crystal	symmetry	case	theory	remark	result
beta-trisilicon tetranitride	-	Ge at the Si position paired with C at the Si position (Ge_Si–C_Si), charge 0, Cs symmetry, local vibrational mode: the 2nd highest of 4, in a phonon gap	PBEsol at r2SCAN's lattice	its lab check passed, but had no case like this	harm. freq. 813 cm-1
reaction PF2Cl(g) + e⁻ → PFCl⁻(g) + F(g)	-	-	r2SCAN-D4//ωB97X-D3(BJ)	not checked against measurements	Eth (thermochemical, 0 K) 4.19 eV
amorphous InGaZnO_x (In/Ga/Zn molar ratio 10/1/1)	-	In atom (bonded to 6 O; 2.73 Å from the defect) at interstitial H (charge -1; as H on metal; nearest metals In at 1.8 Å, In at 2.7 Å, In at 2.7 Å, In at 3.1 Å and In at 3.1 Å)	r2SCAN meta-GGA	such values missed their lab check, which had only other elements; a learned potential made the glass; usually not the lowest form at this charge	nuclear quadrupole interaction constant C_Q(¹¹⁵In) 161 MHz; EFG tensor asymmetry 0.85
dissociative attachment (e + TiBr → Ti⁻ + Br, gas phase)	-	-	PBE0-D3(BJ)//ωB97X-D3(BJ)	not checked against measurements; includes a large, rough spin-orbit shift	Eth (thermochemical, 0 K) 3.69 eV
amorphous In-Ga-O with In:Ga = 3:1	-	O atom (bonded to 4 In; 3.26 Å from the defect) (the lower in shift of 2 such) at interstitial H (charge -1; as H on metal; nearest metals In at 1.8 Å, In at 1.9 Å, Ga at 2.8 Å, Ga at 3.0 Å and Ga at 3.7 Å)	r2SCAN meta-GGA	not checked against measurements; a learned potential made the glass; usually not the lowest form at this charge; without the cell's charged background, about 0.2 eV higher per unit of positive charge; with the core hole its sign may differ	initial-state O 1s binding energy relative to the average for oxygen in the defect-free film -0.37 eV; defect-induced initial-state shift in the O 1s binding energy of the same atom 0.00 eV
alpha-aluminum(III) oxide	R-3c	O vacancy paired with Ge at the Al position (V_O–Ge_Al), charge +1, atom: O with 3 Al at 1.87 to 1.98 Å and 1 Ge at 1.91 Å, 1.9 Å from the defect	PBEsol ΔSCF on r2SCAN geometries	such values missed their lab check	O 1s binding energy shift with respect to the pristine bulk 0.39 eV
bare (110) face of molybdenum	-	reaction MeSH → CH3S* + H* (by C-H scission; MeSH = methanethiol), supercell area of 1.12 nm²	r2SCAN+rVV10	this method missed its lab check on barriers	energy barrier with respect to the adsorbed state 0.73 eV; ΔETS (vs. separated reactants) -1.07 eV
antipolar orthorhombic (Pbca) Hf0.5Zr0.5O2 with Ga on 12.5% of the cation sites and Ta on 12.5% of the cation sites	-	stress-free, one quasi-random Hf12Zr12Ga4Ta4O64 cell	r2SCAN+rVV10	-	volume/cation 32.32 Å3
clean (100)-oriented TiN surface	-	reaction Ru(chd)(CO)3 → C9H7O3Ru* + H* (by C-H scission, on the surface's metal atoms; Ru(chd)(CO)3 = tricarbonyl(1,3-cyclohexadiene)ruthenium) at a full inhibitor layer of butylphosphonic acid (bound by BuPO3H2 → PC4H10O3* + ½ H2; 5.6 per nm²), 10 Pa gas pressure, 1.78 nm² cell	transition-state theory on rev-vdW-DF2//r2SCAN+rVV10	not checked against measurements; a surface atom is drawn up, over an unknown barrier; from a constrained structure, not a true saddle; its electronic state is in doubt; with estimated vibrations	log10 of the first-order rate constant for reaction of the adsorbed species, in s⁻¹, at 250 °C -82.0
the aqueous equilibrium [Sn(C3H4N2)(H2O)3]²⁺ ⇌ [Sn(C3H4N2)(OH)(H2O)2]⁺ + H⁺	-	ligand, in any protonation state: pyrazole	r2SCAN-D4/SMD//B3LYP-D4 with 12 explicit outer waters	the same calculation in ωB97M-V/SMD missed its lab check; the method's mean absolute error on like measurements is 2.6 log units	ionisation constant pKa at 25 °C 0.2
orthorhombic lutetium monosilicide	Cmcm	single-crystalline, (010) top surface, I ∥ [001], specularity parameter p = 0 at all surfaces	r2SCAN + a Boltzmann size-effect model	not checked against measurements; its bulk resistivity comes from a calculation that missed its lab check	ρ_film (5 nm, 295 K) 13.9 micro-ohm cm; ρ_film (10 nm, 295 K) 11.6 micro-ohm cm; ρ_film (20 nm, 295 K) 10.4 micro-ohm cm
otherwise H-terminated Si(110)	-	gain peak (mostly the Si-H stretch of SiH bonded to three Si) in the infrared difference spectrum (after less before, reacting groups only, field normal to the surface, 20 cm-1 line width) of the step Cl* + H* → HCl(g) (at two bonded surface atoms (Si-Cl and Ge-H)), simulation cell of 1.3 nm²	r2SCAN+rVV10	the product may have lower forms	harm. freq. 2140 cm-1
gas-phase reaction Os(PF3)3 → Os(PF3)2 + PF3	-	-	PBE0-D3(BJ)	this method missed its lab check; a ground state's spin is unsure	ΔH_diss(298 K) of the bond 213.4 kJ mol⁻¹; entropy of reaction at 298 K and 1 bar 167 J/(mol K)
product complex for the gas-phase ligand-exchange reaction MoCl4 + AlH(CH3)2 → MoHCl3 + Al(CH3)2Cl	-	triplet electronic state	ωB97X-D3(BJ)	-	S − S(separated reactants) at 298 K and 1 bar -162.2 J/(mol K); additional inter-reactant Cl–Al bond distance 2.34 Å; Cl-Al Mayer bond order (extra bond between the reactants) 0.50; sum of Hirshfeld charges on the atoms of the first reactant 0.00 e; α minus β electron population on the first reactant's atoms 1.98
a-WO3 with 4.1 OH/nm² (W native oxide model)	-	reaction O-[C3H9Si]* + Ru(EtCp)2 → O-Ru(EtCp)* + [C3H9Si]EtCp (Ru(EtCp)2 = bis(ethylcyclopentadienyl)ruthenium) at a full inhibitor layer of (dimethylamino)trimethylsilane (bound by SiMe3(NMe2) + H* → SiC3H9* + C2H7N; 2.7 per nm²), supercell area of 1.46 nm²	optB88-vdW//r2SCAN+rVV10	not checked against measurements; from a constrained structure, not a true saddle; one patch of a glass that a learned potential made	ΔETS (vs. separated reactants) 4.07 eV; energy barrier with respect to the adsorbed state 4.95 eV
interfacial diffusion of C along the N-terminated Rh(111)–TiN(111) coincidence boundary	-	16:13 heterointerface supercell, azimuthal angle 13.9°, misfit strain of -0.4% and -0.4% accommodated in TiN	DFT (PBEsol)	the same calculation in r2SCAN missed its lab check; an idealized interface	barrier to interstitial diffusion of C along [-101] 1.37 eV; barrier to interstitial diffusion of C along [1-21] 1.37 eV